DFT results

r2SCAN+SOC gives a neutral missing Cu atom (site 1 of 2) in Cu3SbTe4 in I-42m, no. 121 (40-atom cell, from the pure elements) (remark: doubtful: it includes the strain energy of another functional's geometry) a formation energy of 0.31 eV.

HSE06 predicts that neutral antisite Pd on the Sr sublattice (20-fold site) in SrPd2Zn in C2/m, no. 12 (36-atom cell, from the pure elements) (remark: doubtful: it includes the strain energy of another functional's geometry) has a formation energy of 0.91 eV.

HSE06 predicts that neutral antisite Ti on the Ga sublattice in TiGaAl in I41/amd, no. 141 (24-atom cell, from the pure elements) (remark: doubtful: it includes the strain energy of another functional's geometry) has a formation energy of 0.37 eV.

rMS-RPBEl gives a neutral missing Mg atom (14-fold site) in Mg5GaSn in P4/mmm, no. 123 (28-atom cell, from the pure elements) (remark: doubtful: it includes the strain energy of another functional's geometry) a formation energy of 0.04 eV.

OFR2 gives a neutral Se vacancy (site 1 of 2) in Sc4TeSe3 in Pmmm (32-atom cell, from the pure elements) (remark: doubtful: it includes the strain energy of another functional's geometry) a formation energy of 3.96 eV.

vdW-DF3-opt1 gives a neutral In-on-Ti antisite (next to 4 Sn and 8 Ti) in Ti5In2Sn in I4/mmm (40-atom cell, from the pure elements) (remark: doubtful: it includes the strain energy of another functional's geometry) a formation energy of 0.22 eV.

N12 gives neutral antisite Au on the Ni sublattice (5-fold site) in Ca2AuNi3Ge4 in P-4m2, no. 115 (30-atom cell, from the pure elements) (remark: doubtful: it includes the strain energy of another functional's geometry) a formation energy of 0.65 eV.

r2SCAN gives a neutral La interstitial in La4InGe in P21/m (24-atom cell, from the pure elements) a formation energy of 0.72 eV.

WC gives a neutral missing Zn atom in YRuZn2 in I4/mmm, no. 139 (32-atom cell, from the pure elements) (remark: doubtful: it includes the strain energy of another functional's geometry) a formation energy of 1.15 eV.

PBEsol gives a neutral missing Cu atom (site 1 of 2) in MgCu2P2O8 in C2, no. 5 (52-atom cell, from the pure elements) (remark: doubtful: two programs disagree under PBEsol) a formation energy of 1.45 eV.

MACE-MPA-0 (machine-learned potential) gives a neutral missing Mg atom in MgHfCuZn in F-43m, no. 216 (32-atom cell, from the pure elements) a formation energy of 1.98 eV.

SevenNet-0 (machine-learned potential) gives neutral antisite Y on the Sc sublattice in YScZn6 in P4/mmm, no. 123 (32-atom cell, from the pure elements) a formation energy of -0.03 eV.

r2SCAN predicts that a neutral missing In atom (next to 3 Ca and 6 Mg) in CaMgIn in P31m, no. 157 (27-atom cell, from the pure elements) has a formation energy of 1.52 eV.

PET-OMat-S (machine-learned potential) gives a neutral missing Al atom (13-fold site) in Co3CuAl4 in P4/mmm, no. 123 (32-atom cell, from the pure elements) a formation energy of 2.28 eV.

rev-vdW-DF2 predicts that neutral antisite Te on the Se sublattice (site 2 of 2) in Pt3TeSSe4 in P3, no. 143 (27-atom cell, from the pure elements) has a formation energy of 0.07 eV.

LDA gives a neutral Al vacancy in In2Al2NAs3 in Amm2 (32-atom cell, from the pure elements) (remark: doubtful: it includes the strain energy of another functional's geometry) a formation energy of 3.46 eV.

MACE-MPA-0 (machine-learned potential) gives a neutral interstitial H atom in Ti3VGe4Si4 in C2, no. 5 (36-atom cell, from the pure elements) a formation energy of 0.44 eV.

PBEsol gives a neutral missing S atom (site 3 of 3) in BeLa3CrS7 in P63, no. 173 (24-atom cell, from the pure elements) (remark: not the ground state) a formation energy of 2.79 eV.

HSE06 gives a neutral missing Ge atom in MoGeO4 in I41md, no. 109 (24-atom cell, from the pure elements) (remark: doubtful: it includes the strain energy of another functional's geometry) a formation energy of 3.00 eV.

WC gives neutral antisite Cd on the Zn sublattice (site 2 of 3) in CdZn3Te4 in P1, no. 1 (32-atom cell, from the pure elements) (remark: doubtful: it includes the strain energy of another functional's geometry) a formation energy of -0.05 eV.

r2SCAN+SOC gives a neutral missing Pt atom (site 3 of 3) in La2Pt4AlGe3 in P-4m2, no. 115 (30-atom cell, from the pure elements) (remark: doubtful: it includes the strain energy of another functional's geometry) a formation energy of 2.90 eV.

HSE06 gives a neutral interstitial C atom in Zr5N5O2 in C2/m, no. 12 (36-atom cell, from the pure elements) (remark: doubtful: it includes the strain energy of another functional's geometry) a formation energy of 2.70 eV.

PBEsol gives neutral antisite Y on the Bi sublattice in Y5Bi4Te in I4/m, no. 87 (30-atom cell, from the pure elements) (remark: doubtful) a formation energy of 4.43 eV.

MACE-MPA-0+D3(BJ) (machine-learned potential) predicts that neutral interstitial Sb in In4Al2As5Sb in P3m1, no. 156 (36-atom cell, from the pure elements) (remark: doubtful: the cell, or its vacuum, may be too small for this result) has a formation energy of 1.53 eV.